We ran PBEsol on Al2O3: the α-Al2O3(0001) surface with 2 Cl and 2 H added, structure 3c3712 and found that its energy relative to the starting structure is 1.76 eV.

When hexagonal ZnAl3As4 [P63mc] is calculated with r²SCAN, the calculated density is 4.07 g/cm^3, the E_coh per atom is 3.41 eV atom⁻¹ and the density of states at the Fermi level is 0.419 per eV per atom.

When hBN with C on B(0,-1) B(1,1) N(-1,-2) N(0,0) and O on N(-1,0) and Be on B(-1,0) is calculated with ΔSCF with r2SCAN (spin-purified singlet), the ZPL energy is 3.383 eV.

We ran HSE on orthorhombic Al2O2Te [Cmmm] and found that its calculated bandgap energy is 1.4 eV.

When the (0001) surface of MgHf2 [P-3m1] is calculated with r2SCAN+rVV10, the electron work function is 4.3 eV.

When a (10-11)-oriented D88 Ti5Si3 surface is calculated with r²SCAN, the γ_surf is 2.4 J/m^2.

When hexagonal LiBaRh [P63/mmc] is calculated with GGA-PBE, the atomic volume is 24 Å^3/atom.

When tetragonal K3W2Mo4As6 [I4/mmm] is calculated with r²SCAN, the calculated density is 6.55 g/cm^3, the energy relative to the most stable decomposition products is 44 meV atom⁻¹, the E_coh per atom is 4.22 eV atom⁻¹ and the density of states at the Fermi level is 0.13 per eV per atom.